crystal  symmetry  system  method  average volume per atom [Å³ per atom]
Hf₂ZrO₆  #71  under an applied pressure of 9 GPa  r2SCAN  10.4